DFT results

[r2SCAN+rVV10] bare Mo(110) surface, HfCl4 adsorbed on a full inhibitor layer of ethanol (bound by EtOH → C2H5O* + ½ H2; 5.9 per nm²), less one molecule per cell,, 1.54 nm² cell (remark: it binds more strongly between the inhibitors; its electronic state is in doubt; the reference layer relaxed to a lower form): d_min(Hf_molecule–H_inhibitor) = 2.88 angstrom, precursor Hf height relative to the top of the undisturbed layer (highest heavy atom) = 3.1 angstrom, sum of the Bader net atomic charges over the adsorbed molecule = -0.11 e